{"compound": "a-InZnO (In:Zn = 1:3)", "system": "Zn atom (bonded to 4 O; 2.24 Å from the defect) at interstitial H (charge -1; as a hydroxyl; nearest metals Zn at 2.2 Å, Zn at 2.4 Å, Zn at 2.5 Å, Zn at 2.5 Å and Zn at 2.6 Å)", "method": "HSE06 on r2SCAN geometries", "remark": "such values missed their lab check; a learned potential made the glass; it may ionize in a larger cell; metals trap two of the electrons, and in HSE06 such forms are almost never as stable as charge +1", "C_Q(⁶⁷Zn) [MHz]": 38.5}
{"compound": "gas-phase ligand exchange Hf(N(CH3)2)4 + Zn(C2H5)2 → Hf(N(CH3)2)3(C2H5) + Zn(N(CH3)2)(C2H5)", "method": "collision-limit rate theory on PBE0-D3(BJ)//ωB97X-D3(BJ)", "remark": "not checked against measurements; no saddle was found, and the real rate may be far lower", "log10 of an upper limit on the rate constant (cm³ molecule⁻¹ s⁻¹) at 100 °C in the high-pressure limit": -18.9, "log10 of an upper limit on the rate constant (cm³ molecule⁻¹ s⁻¹) at 200 °C in the high-pressure limit": -16.7, "log10 of an upper limit on the rate constant (cm³ molecule⁻¹ s⁻¹) at 300 °C in the high-pressure limit": -15.2, "log10 of an upper limit on the rate constant (cm³ molecule⁻¹ s⁻¹) at 400 °C in the high-pressure limit": -14.2}
{"compound": "amorphous In-Ga-Zn oxide (In:Ga:Zn = 5:1:3)", "system": "O atom (neighbours Zn at 1.97 Å (which has 5 O), In at 2.12 Å (5 O), In at 2.14 Å (5 O), Zn at 2.27 Å (5 O)), defect-free, quenched sample 6", "method": "LAK ΔSCF on r2SCAN geometries", "remark": "not checked against measurements; a learned potential made the glass", "O 1s chemical shift in binding energy, referenced to the average of all O sites in the defect-free film [eV]": -0.20}
{"compound": "Al2O3/Al0.25Ga0.75N(0001) with N_O near the interface", "system": "1.7 Å into amorphous Al2O3 from interface 2 (N face, (000-1), of Al0.25Ga0.75N), site bonded to 3 Al", "method": "TASK", "remark": "one site in one model; one charge is only metastable; the glass itself may hold the carrier; the same calculation in HSE06 missed its lab check", "defect transition level (+1/0) above EV of Al0.25Ga0.75N [eV]": -0.40}
{"compound": "Si(100)-(2×1), with one H on each dimer atom", "system": "reaction Si-H* + VOCl3 → Si-VOCl2* + HCl (ligand exchange on a hydrogen-ended surface), 1.18 nm² cell", "method": "r2SCAN+rVV10", "remark": "not checked against measurements", "E_ads before reaction (negative = bound) [eV]": -0.38, "energy change on going from the separated reactants to the separated products [eV]": 0.64, "reaction energy to the adsorbed product state, referenced to the separated reactants, before desorption [eV]": 0.84}
{"compound": "amorphous SiO2 with 4.1 OH per nm²", "system": "band of the symmetric Si-O stretch of O bonded to two Si (mixed with the motion of the slab's own bonds; rock of CH2 bonded to C and Si; one mode per cell) at the reacting site before the step O-H* + O-Si(nPr)Cl2* → (O)2Si(nPr)Cl* + HCl (earlier: Si(nPr)Cl3 binds at O-H and loses Cl as HCl), 1.5 nm² cell", "method": "r2SCAN+rVV10", "remark": "not checked against measurements; one small patch, and a learned potential made the glass; less sure, as it couples to atoms that were held", "out-of-plane IR intensity per cell [km/mol]": 25}
{"compound": "monoclinic hafnia", "system": "Zr-Zr pair (Zr_Hf–Zr_Hf), charge -1, spin 1/2, about C1 symmetry, nucleus: Zr with 7 O at 2.10 to 2.27 Å, part of the defect, 3.29 Å from the atom with the most spin", "method": "HSE06", "remark": "not checked against measurements", "e²qQ/h (⁹¹Zr) [MHz]": -17.2, "asymmetry parameter of the electric-field-gradient (EFG) tensor": 0.86}
{"compound": "Σ7 (321)[-111] symmetric tilt grain boundary in fcc Cu", "system": "normal tension at 0 K, lateral dimensions held fixed, 50-site periodic bicrystal, 4.4 Å narrowest, boundaries 12 Å apart, 450 eV basis cutoff, strain taken against the clean bicrystal's length", "method": "r2SCAN", "length of the most elongated Cu–Cu bond at the maximum stress [angstrom]": 3.70, "largest empty-sphere radius at the maximum stress, measured to nuclear centres [angstrom]": 2.3, "max. lateral slip, neighbouring atoms, at peak stress [angstrom]": 0.4}
{"compound": "GeSe2 in the amorphous state", "system": "reaction Ge-Se + H2O → Ge-OH + H-Se of one molecule with one Ge-Se bond, single typical site: bond length 2.36 Å, Ge under attack with 4 Se neighbors, departing Se with 2 Ge neighbors and a bond angle of 95°", "method": "PBE0-D3(BJ) on r2SCAN+rVV10 geometries", "remark": "a learned potential made the glass", "calculated band gap Eg at Γ of the pristine host (no molecule present) [eV]": 2.25, "calculated Γ-point band gap of the supercell in the pre-reaction complex [eV]": 2.24, "calculated Eg(Γ) of the product cell [eV]": 2.44}
{"compound": "fourth intermediate in the aqueous cleavage of the Si-O bond of SiF3-OSn(OH)3 (a cluster model of a silicate of Sn) by OH⁻", "system": "3 further explicit waters, etchant at 1 mol/L, associative path; at this point: adduct", "method": "B3LYP-D4/C-PCM", "Si–O distance to the leaving group [angstrom]": 1.869}
{"compound": "the reaction CH3CH2OH* → CH3CHOH* + H* on Mo(110) precovered with 10.7 CO per nm²", "system": "1.12 nm² cell", "method": "harmonic transition-state theory on rev-vdW-DF2", "remark": "this method missed its lab check on clean surfaces' barriers; includes a transfer of charge that depends on the cell, and is probably overstated", "log10 of the reverse rate constant in s⁻¹ at 300 °C, per site at unit coverages": 1.2}
{"compound": "ferroelectric lithium niobate", "space_group": "R3c", "system": "Li-site Ba", "method": "r2SCAN with HSE06 band edges", "remark": "a further charge may be stable; this method missed its lab check", "highest stable defect charge state [e]": 1, "lowest thermodynamically stable charge state [e]": 0.00}
{"compound": "Ti2AlN", "space_group": "P63/mmc", "system": "Be on Al's site", "method": "PBEsol on r2SCAN geometries", "remark": "not checked against measurements", "heat of solution of beryllium (references: bulk Be and bulk Al) [eV]": 1.25}
{"compound": "fluorinated rutile GeO2(110) surface with 5.6 terminal and 5.6 bridging F atoms per nm², in which 1.9 O atoms per nm² are then each replaced by 2 F", "system": "simulation cell with a 1.07 nm² cross-section parallel to the surface", "method": "HSE06//r2SCAN+rVV10", "remark": "a rebuilt layer, which a real surface needn't reach; sensitive to the slab's thickness", "shift of the vacuum level from the unmodified surface, relative to the potential deep in the slab [eV]": 0.09}
{"compound": "o-phase Hf0.5Zr0.5O2 with W(001) top and bottom electrodes", "system": "Hf atom (bonded to 3 O at 2.03 to 2.10 Å, 2 W at 3.12 to 3.29 Å and 1 Hf at 3.39 Å; 2.3 Å from the defect's centre; 2.1 Å into the orthorhombic Hf0.5Zr0.5O2 from the electrode's outer plane that the polarization points towards) at an O vacancy (4.1 Å into the orthorhombic Hf0.5Zr0.5O2 from the electrode's outer plane that the polarization points towards) in a stack", "method": "LAK ΔSCF on r2SCAN geometries", "remark": "atoms' shifts narrowly missed their lab check; one small model of the interface; the oxide's binding energies are probably too high", "offset of the solid's Fermi-referenced Hf 4f binding energy from the vacuum-referenced Hf 4f ionization energy of gaseous HfF4 [eV]": -9.64}
{"compound": "a Si vacancy with added 2 H near the interface of SiO2 on Si0.75Ge0.25(001) strained to Si", "system": "0.9 Å into the Si0.75Ge0.25 from interface 1", "method": "HISS", "remark": "one site in one model; shallow levels aren't counted; includes a wider rearrangement of the stack", "thermodynamically stable charge state for all Fermi levels in the Si0.75Ge0.25 gap [e]": 0.00}
{"compound": "RP-type layered perovskite Ba5Ti4O13", "system": "stress-free, space group Fmm2, the ideal Ruddlesden-Popper cell's axes a ≤ b", "method": "r2SCAN+rVV10", "lattice parameter a [angstrom]": 4.017, "unit cell parameter b [angstrom]": 4.017, "cell length c [angstrom]": 37.038, "V per formula unit [Å³]": 298.90}
{"compound": "w-aluminum nitride", "system": "vacancy-Y pair (V_N–Y_Al), charge -2, spin 1/2, about Cs symmetry, nucleus: Y with 4 N at 2.22 to 2.90 Å, part of the defect and with the most spin", "method": "PBEsol on HSE06 geometries", "remark": "hardly checked against measurements for such a metal; the orbital term is left out, and may be large; the isotropic part lacks core polarization", "⁸⁹Y isotropic hyperfine coupling constant [MHz]": -12.4, "A_dip(⁸⁹Y) (A∥ = A_iso + 2A_dip) [MHz]": -12.3}
{"compound": "H-covered Ge(100)-(2×1) at 1 ML (one H per dimer atom)", "system": "reaction Ge-H* + SiH3(NiPr2) → Ge-NiPr2* + SiH4 (ligand's swap with surface hydrogen), cell cross-section 1.28 nm² parallel to the surface", "method": "HSE06-D3(BJ)//r2SCAN+rVV10", "remark": "not checked against measurements", "activation barrier relative to the adsorbed state [eV]": 1.70, "relative energy of the transition state (zero = separated reactants) [eV]": 1.09, "reverse barrier from the adsorbed products [eV]": 1.03, "effective energy barrier including the desorption step (largest climb from any state to any later state) [eV]": 1.70}
{"compound": "amorphous InGaZnO_x (In/Ga/Zn molar ratio 2/1/1)", "system": "O atom (bonded to 3 In and 1 Ga; to 2 In and 1 Ga without the defect; 3.37 Å from the defect) at an O vacancy with one H 3.7 Å away (charge -1; as H on metal; the missing O was bonded to 1 In, 1 Ga and 1 Zn; the metals nearest to the vacant site are In at 2.2 Å, In at 2.6 Å, Ga at 3.3 Å, Zn at 3.6 Å and Ga at 3.8 Å)", "method": "r2SCAN", "remark": "not checked against measurements; a learned potential made the glass; it may ionize in a larger cell; metals trap two of the electrons, and in HSE06 such forms are almost never as stable as charge +1; includes a lasting rearrangement of the glass; without the cell's charged background, about 0.2 eV higher per unit of positive charge; with the core hole its sign may differ", "initial-state contribution to the O 1s binding energy shift from the average over O atoms in the defect-free film [eV]": -0.01, "initial-state ΔBE(O 1s) vs. the same atom without the defect [eV]": 0.28}
{"compound": "the aqueous oxidation of the Ge-Ge bond of Ge(GeH3)(SiH3)(OH)-GeH3 (a cluster model of SiGe) by H2O2", "system": "3 further explicit waters, etchant at 1 mol/L, one-step oxidation", "method": "ωB97M-V/C-PCM//B3LYP-D4", "remark": "this method missed its lab check; a lower path may exist; ωB97M-V's barriers for Ge and SiGe are far above those from measured etch rates", "Gibbs free energy barrier at 25 °C (largest rise from the reactants or any preceding minimum) [kJ mol⁻¹]": 153.5, "log10 of the per-bond transition state theory rate in s⁻¹ at 25 °C in 1 M etchant": -14.1}
{"compound": "regular Si atom (as a self-trapping site) near the interface of La-doped HfO2/SiO2 on Si(001)", "system": "interface no. 4, lower (001) face of Si/amorphous SiO2, 2.0 Å from the interface into the SiO2, site coordinated by 4 O", "method": "HISS", "remark": "one site in one model; shallow levels aren't counted", "stable charge q for EV ≤ EF ≤ EC of Si [e]": 0.00}
{"compound": "rutile tin dioxide", "system": "Zn-Nb pair (Zn_Sn–Nb_Sn), global-minimum configuration found for each charge state", "method": "HSE06", "remark": "the supercell may bias an open shell's anisotropy; not checked against measurements", "change in charged-state formation energy at EF = VBM, q = +1, hydrostatic ΔV/V = -1.5% [meV]": 19, "change in charged-state formation energy at EF = VBM, q = +1, hydrostatic ΔV/V = +1.5% [meV]": -30, "strain-induced shift in formation energy under -2% in-plane biaxial strain on (001), q = +1, EF = E_VBM [meV]": 35, "strain-induced shift in formation energy under +2% in-plane biaxial strain on (001), q = +1, EF = E_VBM [meV]": -92, "strain-induced shift in formation energy for the lowest-energy defect orientation, uniaxial stress along [100], -1% strain, q = +1, EF = E_VBM [meV]": -3, "strain-induced shift in formation energy for the lowest-energy defect orientation, uniaxial stress along [100], +1% strain, q = +1, EF = E_VBM [meV]": -16}
{"compound": "amorphous InGaZnO_x (In/Ga/Zn molar ratio 2/1/2)", "system": "O atom (bonded to 2 Ga and 1 Zn; 2.75 Å from the defect) at an O vacancy holding one H (charge +1; as H on metal; the missing O was bonded to 1 In, 1 Ga and 1 Zn; nearest metals Ga at 1.7 Å, In at 2.3 Å, Zn at 2.4 Å, In at 3.3 Å and Zn at 3.3 Å)", "method": "HSE06 on r2SCAN geometries", "remark": "such values missed their lab check; a learned potential made the glass", "nuclear quadrupole coupling constant C_Q of ¹⁷O [MHz]": 4.88}